DFT results

| Formula | Symmetry | Case | Functional | Remark | Result |
|---|---|---|---|---|---|
| ordered In<sub>0.75</sub>Al<sub>0.25</sub>As | P-43m, No. 215 | point defect Hf<sub>In</sub>, ordered phase of the alloy | r²SCAN+rVV10 with HSE06 band edges + a hydrogenic model with r²SCAN's band mass | spin-orbit coupling matters here, and is left out; less sure for a partly filled d or f shell; this method missed its lab check | (1+/0) thermodynamic transition level above the valence band edge 1.03 eV; donor ionization energy (1+/0) 0.00 eV |
| amorphous HfO2 with 6.7 OH per nm² | - | reaction Ru(tmm)(CO)3 → Ru(tmm)(CO)2* + CO (Ru(tmm)(CO)3 = tricarbonyl(trimethylenemethane)ruthenium) at a full inhibitor layer of acetylacetone (enol) (bound by Hacac + OH* → C5H7O2* + H2O; 3.3 per nm²), less one molecule per cell,, 1.19 nm² cell | ωB97M-V//r²SCAN+rVV10 | not checked against measurements; from a constrained structure, not a true saddle; one patch of a glass that a learned potential made | transition-state energy referenced to the reactants at infinite separation 1.75 eV; surface reaction barrier starting from the adsorbed state 2.32 eV; inhibitor-induced shift in transition-state energy (inhibited minus uninhibited surface, each at its best site) 1.04 eV |
| aqueous-phase scission of the germanium–silicon bond in GeH(GeH<sub>3</sub>)<sub>2</sub>-SiH<sub>3</sub> (a molecular model for SiGe) by the HF<sub>2</sub>⁻ ion | - | 3 extra explicit H2O, [etchant] = 1 M, direct, adduct-free alternative to the lowest pathway found | r²SCAN-D4/SMD//B3LYP-D4 | this method missed its lab check; ωB97M-V's barriers for Ge and SiGe are far above those from measured etch rates | activation free energy at 25 °C (largest rise from the reactants or any earlier minimum) 175.4 kJ/mol |
| amorphous Si3N4 with 4.3 NH2 and 4.3 NH per nm² | - | reaction N-H* + Ru(EtCp)2 → N-Ru(EtCp)* + EtCpH (Ru(EtCp)2 = bis(ethylcyclopentadienyl)ruthenium) at a full inhibitor layer of methanesulfonic acid (bound by MeSO3H + NH2* → CH3SO3* + NH3; 3.4 per nm²), less one molecule per cell,, 1.16 nm² cell, gas at 10 Pa | transition-state theory on HSE06-D3(BJ)//r²SCAN+rVV10 | not checked against measurements; its edge-sharing tetrahedra may be unusually reactive; one patch of a glass that a learned potential made; the separated products may be too high; the slab has a lower form; with estimated vibrations | Arrhenius activation energy for desorption of the gaseous product at 250 °C 0.95 eV; log10 of the desorption rate constant of the gaseous product in s⁻¹ at 250 °C 9.2 |
| BHF<sub>2</sub> on Ru(0001) | - | - | rev-vdW-DF2 | - | change in zero-point energy upon adsorption -0.05 eV; q<sub>Bader</sub>(ads) -0.31 e; change in work function due to adsorption of one adsorbate per 1.02 nm² 0.18 eV; ω<sub>max</sub> of the adsorbate (harmonic) 1780 cm⁻¹ |
| gas-phase dissociation Mg(SMe)2⁻ → Mg(SMe)⁻ + SMe | - | - | ωB97M-V//ωB97X-D3(BJ) | not checked against measurements | dissociation energy D_0 2.59 eV |
| Ca-doped orthorhombic Pbcn HfO<sub>2</sub> with 3.12% of cation sites doped and charge-compensating O vacancies on 1.56% of O sites | - | Hf<sub>31</sub>CaO<sub>63</sub> SQS supercell, one configuration, matched to the polar phase's (111) plane at +3% biaxial strain, own lowest-energy orientation | r2SCAN meta-GGA | not checked against measurements | ΔE vs. polar Pca21 film 7.6 meV per formula unit |
| gas-phase ion-pair formation e⁻ + MoCl4(OtBu) → MoCl4⁻ + OtBu⁺ (rearranged) + e⁻ | - | - | B2GP-PLYP-D3(BJ)//ωB97X-D3(BJ) | not checked against measurements | thermochemical onset at 0 K 5.98 eV |
| amorphous InGaZnO4 of low density (5.53 g/cm³) | - | O atom (bonded to 2 Ga and 1 Zn; 3.64 Å from the defect) at interstitial H (charge -1; as H on metal; nearest metals Zn at 1.6 Å, Zn at 1.7 Å, In at 2.3 Å, Ga at 3.3 Å and Zn at 3.5 Å) | LAK on r²SCAN geometries | such values missed their lab check; a learned potential made the glass; usually not the lowest form at this charge | ¹⁷O NMR quadrupolar coupling parameter C_Q 5.19 MHz |
| bare W(110) slab | - | reaction Hf(OtBu)4 → Hf(OtBu)3* + OtBu* (Hf(OtBu)4 = tetrakis(tert-butoxo)hafnium) at a full inhibitor layer of butanal (bound by butanal → C4H7O* + ½ H2; 4.0 per nm²), in-plane cell area 1.48 nm² | r²SCAN+rVV10 | not checked against measurements; from a constrained structure, not a true saddle | transition-state energy referenced to the reactants at infinite separation 4.69 eV; surface reaction barrier starting from the adsorbed state 5.47 eV; inhibitor-induced shift in transition-state energy (inhibited minus uninhibited surface, each at its best site) 7.60 eV |
| hexagonal 2H-MoS<sub>2</sub> (P63/mmc) with S sites 2.08% occupied by P (7.7×10²⁰ dopants/cm³) | - | bulk layered compound, periodic impurities in the neutral charge state, lattice vectors from r2SCAN+rVV10 before doping, SOC off | HSE06 on r²SCAN+rVV10 geometries | not checked against measurements | energy of the conduction valley at K relative to the band edge (undoped host) 0.001 eV; change on doping in the energy of the conduction valley at K relative to the band edge 0.008 eV |
| the gas-phase dissociation Te(SiMe3)2⁺ → Te(SiMe3)⁺ + SiMe3 | - | - | ωB97M-V//ωB97X-D3(BJ) | not checked against measurements | dissociation energy D_0 3.61 eV |
| gas-phase protolysis Ru(EtCp)(dmpd) + N2H4 → Ru(NH2NH)(EtCp) + Hdmpd | - | Hdmpd: 2,4-dimethyl-1,3-pentadiene, dmpd: 2,4-dimethylpentadienyl | PBE0-D3(BJ)//ωB97X-D3(BJ) | the same calculation in ωB97M-V missed its lab check on transition metals' reaction enthalpies | enthalpy change of the reaction at 298 K 153.8 kJ/mol |
| the 180° domain wall on (11-20) in wurtzite ZnO | - | the armchair inversion boundary, at +2% biaxial strain across the polar axis | r²SCAN+rVV10 | this method missed its lab check | interfacial expansion normal to the DW 6 pm |
| ligand-exchange equilibrium [Si(OH)<sub>4</sub>] + C<sub>6</sub>H<sub>6</sub>O<sub>2</sub> ⇌ [Si(C<sub>6</sub>H<sub>5</sub>O<sub>2</sub>)(OH)<sub>3</sub>] + H<sub>2</sub>O in water | - | ligand, in any protonation state: catecholate | ωB97M-V/SMD//B3LYP-D4 with 12 explicit outer waters | not checked against measurements, and ωB97M-V/SMD's mean absolute error on binding constants is 1.8 log units | log_10 K (25 °C) -3.4; Δ<sub>r</sub>G° at 25 °C 19.4 kJ/mol |
| bare Mo(110) slab | - | reaction SiH2(NEt2)2 → C8H21N2Si* + H* (by C-H scission; SiH2(NEt2)2 = bis(diethylamino)silane) at a full inhibitor layer of butanethiol (bound by BuSH → C4H9S* + ½ H2; 5.9 per nm²), less one molecule per cell,, in-plane cell area 1.54 nm² | r²SCAN+rVV10 | not checked against measurements | reaction energy before product desorption, relative to the separated reactants 0.08 eV |
| (10-10) face of GaN with no preadsorbed species | - | etch step CF4(g) → CF3 (on 1 Ga and 1 N) + F (on 1 Ga) (CF4 breaking its C-F bond), A<sub>cell</sub> = 0.99 nm² | HSE06-D3(BJ)//r²SCAN+rVV10 | not checked against measurements | E<sub>act</sub> (adsorbed reactants → TS) 2.05 eV; ΔE‡ measured from the separated reactants 1.82 eV; ΔE‡_rev 4.48 eV; largest energy rise from any state to a later one on the reaction profile (overall barrier) 2.05 eV |
| splitting of surface-bound SiFI into surface-bound SiF and one iodine adatom on the nickel/silicon-terminated (010) face of NiSi (b the shortest axis, c the longest) | - | - | RPBE//rev-vdW-DF2 | not checked against measurements | reaction energy relative to isolated adsorbed species, without coadsorbate interactions -0.32 eV |
| wurtzite AlN with Zn on 25% of the cation sites and Ta on 12.5% of the cation sites | - | stress-free, one quasi-random Al30Zn12Ta6N48 cell | r2SCAN meta-GGA | the same calculation in HSE06 missed its lab check | calculated VBM–CBM gap (counting any defect levels) 1.46 eV |
| cleavage of the Si–H bond in the Si(GeH<sub>3</sub>)<sub>3</sub>–H cluster model of SiGe by OH⁻ in aqueous solution | - | extra explicit waters: 3, etchant: 1 M, mechanism: associative | ωB97M-V/SMD//B3LYP-D4 | this method missed its lab check; in ωB97M-V/SMD it lies below a neighboring minimum, so is no barrier from that side | Gibbs free energy of TS3 (H transfer) relative to the separated reactants at 25 °C 62.3 kJ/mol |
| model native oxide of Mo: a-MoO<sub>3</sub>, 4.1 OH nm⁻² | - | reaction O-H* + MoO2Br2 → O-MoOBr2(OH)*, supercell area 1.46 nm², p<sub>gas</sub> = 10 Pa | transition-state theory on rev-vdW-DF2//r²SCAN+rVV10 | this method missed its lab check on sticking probabilities; an upper limit; from a constrained structure, not a true saddle; one patch of a glass that a learned potential made; with estimated vibrations | log10 of the forward rate constant from the adsorbed state (s⁻¹) at 250 °C 8.1 |
| NaTl | Cmcm | r2SCAN structure, axes c < b < a | DFT (PBEsol) | - | ⟨v<sub>F</sub>⟩ 8.03 ×10⁵ m/s |
| CF<sub>3</sub>C(O)CC(CF<sub>3</sub>)O on Ir(111) | - | - | rev-vdW-DF2 | - | q<sub>Bader</sub>(ads) -0.76 e; change in work function due to adsorption of one adsorbate per 1.61 nm² 0.07 eV; ω<sub>max</sub> of the adsorbate (harmonic) 1446 cm⁻¹ |
| O in place of one Al atom in the top plane of the Al-terminated NiAl(100) surface | - | O relaxes off the site | RPBE on rescaled rev-vdW-DF2 geometries | the same calculation in rev-vdW-DF2 missed its lab check on pure metals; the clean slab may be magnetic; metastable, as the impurity lies over 1 eV lower away from the site | substitution energy of O for Al (O referenced to gas-phase H<sub>2</sub>O minus H<sub>2</sub>, Al to solid Al) 1.38 eV |
| gas-phase dissociative electron attachment e⁻ + CuCp(CO) → Cu(CO) + Cp⁻ | - | - | PBE0-D3(BJ)//ωB97X-D3(BJ) | not checked against measurements | thermochemical onset at 0 K 1.95 eV |
| wurtzite Al<sub>0.75</sub>Sc<sub>0.25</sub>N doped with 12.5% Y on the cation sites | - | 0 GPa, Al<sub>30</sub>Sc<sub>12</sub>Y<sub>6</sub>N<sub>48</sub> quasirandom supercell, single configuration | DFT-LDA | not checked against measurements | lattice parameter a 3.304 angstrom; c lattice parameter 4.949 angstrom |
| Co<sub>80</sub>Si<sub>20</sub> (amorphous) | - | melt-quenched, begun with parallel moments | r²SCAN on PBEsol geometries | this functional tends to overestimate metals' moments; a learned potential made the glass | density of states at the Fermi level 0.77 states/(eV atom) |
| hydrogenated amorphous silicon carbonitride (SiCN:H) with 21% H (modelled as Si46N32C26H28) | - | one CO2 molecule, at one cell's lowest site, centred 2.15 Å from the nearest atom of the undisturbed glass, closest contact O to H 2.18 Å | rev-vdW-DF2 on r²SCAN+rVV10 geometries | not checked against measurements; the glass is a bond-switching model; for the intact gas, which may also react with the glass | solution energy E<sub>sol</sub> (gas-phase reference, negative = bound) -0.21 eV |
| bixbyite In<sub>2</sub>O<sub>3</sub> | Ia-3, No. 206 | point defect Cr<sub>In</sub>, C2-symmetric In site, charge +1, 2 unpaired electrons, no free-carrier scattering, 1e20 defects/cm³ | HSE06 (partly with r²SCAN force constants) + T-matrix and Boltzmann transport | the same calculation in r2SCAN missed its lab check on dopants that give free carriers; the defect's scattering is probably a little low; leaves out scattering by the defect's spin or reorientation | κ<sub>L</sub> reduction at 300 K 6.3 %; added lattice thermal resistivity Δ(1/κ<sub>L</sub>) at 300 K 5.3 m K/kW |
| the gas-phase ion-pair formation e⁻ + ZnCl(O2CH) → ZnCl⁻ + O2CH⁺ (rearranged) + e⁻ | - | - | CCSD(T)//ωB97X-D3(BJ) | not checked against measurements | thermochemical onset at 0 K 10.01 eV |
| a-SiO<sub>2</sub> (4.1 OH/nm²) | - | reaction [CHO2]* + Ru(tmm)(CO)3 → [CHO2]Ru(tmm)(CO)2* + CO (Ru(tmm)(CO)3 = tricarbonyl(trimethylenemethane)ruthenium) at a full inhibitor layer of HCOOH (bound by HCOOH + OH* → CHO2* + H2O; 4.1 per nm²), supercell area 1.45 nm², p<sub>gas</sub> = 10 Pa | transition-state theory on HSE06-D3(BJ)//r²SCAN+rVV10 | not checked against measurements; an unconfirmed saddle; one patch of a glass that a learned potential made; the separated products may be too high; the slab has a lower form; with estimated vibrations | log10 of net reaction events per site per second at 150 °C, disregarding competing reactions -19.3; log10 of net reaction events per site per second at 250 °C, disregarding competing reactions -15.9; log10 of net reaction events per site per second at 350 °C, disregarding competing reactions -13.6 |
| unmodified cobalt (0001) | - | ordered monolayer of the sulfonic acid C12H26O3S (R-SO3H → RSO3* + ½ H2, R = dodecyl), 3.81 × 10¹⁴ molecules/cm², 1 per cell | rev-vdW-DF2 | not checked against measurements; uncertain by about 0.2 μB | coating-induced spin moment change of the ferromagnetic slab 0.1 μB per molecule |